We ran r2SCAN+rVV10 on amorphous ZnO-Al2O3 (molar ratio 75:25) (remark: a learned potential made the glass) and found that its density is 4.45 g/cc.
We ran r2SCAN+rVV10 on amorphous Se57S33Ge10 (remark: a learned potential made the glass) and found that its density is 3.55 g/cc.